Simulation summary

crystal  space group  system  theory  remark  result
SnBr2I2  C2/c  at 2 GPa  rev-vdW-DF2  doubtful  hole mass (harmonic mean over directions) 0.577 m_e
I2Br  C2  -  SOGGA  doubtful  hole mass (harmonic mean over directions) 0.967 m_e
C$_{6}$N$_{6}$Na$_{2}$Pt  P-31m, no. 162  +1.5% (0001) biaxial strain, out-of-plane dimension fixed  SCAN  doubtful  hole mass (harmonic mean over directions) 3.874 m_e
Al$_{5}$B$_{2}$P$_{7}$  R3m, no. 160  external pressure of 6 GPa  DFT (PBEsol)  -  hole mass (harmonic mean over directions) 0.372 m_e
COTe  R3m  at 0.5 GPa  r2SCAN meta-GGA  -  hole mass (harmonic mean over directions) 1.559 m_e
ordered Y$_{2}$Hf$_{1.5}$Zr$_{1.5}$O$_{9}$  Cm, no. 8  external pressure of 2.5 GPa  BEEF-vdW  -  hole mass (harmonic mean over directions) 1.398 m_e
K$_{2}$Se$_{5}$  C2/m, no. 12  external pressure of 1 GPa  DFT (PBEsol)  -  hole mass (harmonic mean over directions) 0.368 m_e
CdHfSe$_{4}$Zn  I-4, no. 82  -  TPSS  -  hole mass (harmonic mean over directions) 1.149 m_e
tetragonal O$_{3}$W  P4/ncc, no. 130  uniaxially strained by -0.75% along [001]  DFT (PBEsol)  doubtful  hole mass (harmonic mean over directions) 1.762 m_e
RbCaSbBr6  P-31c  -  DFT (PBEsol)  -  hole mass (harmonic mean over directions) 8.543 m_e; energy relative to the P312 order -0.219 meV/atom
BaBi$_{2}$Ca$_{2}$OSr  I4mm, no. 107  at the lattice parameters of BaSrCa$_{2}$Sb$_{2}$O  DFT (PBEsol)  -  hole mass (harmonic mean over directions) 0.142 m_e
C$_{5}$H$_{8}$O$_{3}$S$_{2}$  P2$_{1}$/c, no. 14  external pressure of 2 GPa  r2SCAN+D3(BJ)  doubtful: two programs disagree under rVV10  hole mass (harmonic mean over directions) 3.513 m_e
Ba$_{4}$Br$_{10}$Pb  I4/m, no. 87  -  DFT-LDA  doubtful  hole mass (harmonic mean over directions) 1.003 m_e
AsCl$_{5}$  P6$_{3}$/mmc, no. 194  -  r2SCAN+D3(BJ)  doubtful  hole mass (harmonic mean over directions) 3.473 m_e
PbFCl-type BiBrO  -  biaxial ε$_{∥}$ = -1.5%, (001) plane  mTASK  -  hole mass (harmonic mean over directions) 1.104 m_e; median energy of the optical transitions 7.349 eV
BiCl$_{6}$Cr  C2, no. 5  -  rVV10  doubtful  hole mass (harmonic mean over directions) 3.403 m_e
Cl$_{4}$K$_{2}$RbTl  P2/m, no. 10  -  AM05  doubtful  hole mass (harmonic mean over directions) 1.855 m_e
Al6BAs7  R3m  -  r2SCAN meta-GGA  -  hole mass (harmonic mean over directions) 0.229 m_e
C$_{6}$H$_{18}$Cr$_{2}$N$_{12}$  R-3, no. 148  uniaxially strained by +1.6% along [1-100]  rVV10  doubtful  hole mass (harmonic mean over directions) 6.941 m_e
CI$_{2}$Sc$_{2}$  R-3m, no. 166  C2/m starting geometry  SCAN+rVV10  -  hole mass (harmonic mean over directions) 0.348 m_e; energy relative to the P-3m1 structure 0.35 meV/atom
chalcopyrite MgSiN2  I-42d  -1.2% biaxial strain in the (001) plane  DFT (PBEsol)  -  hole mass (harmonic mean over directions) 1.475 m_e; energy relative to the unstrained cell 1.607 meV/atom; mean in-plane stress, positive in tension -2.002 GPa
Ag2CO3  P21/m  +0.75% uniaxial strain along [100]  DFT (PBEsol)  doubtful  hole mass (harmonic mean over directions) 1.067 m_e
AsNO  Cc, no. 9  -  GLLB-SC  doubtful  hole mass (harmonic mean over directions) 2.429 m_e
AgSSeY  P2$_{1}$, no. 4  -  optB88-vdW  -  hole mass (harmonic mean over directions) 0.564 m_e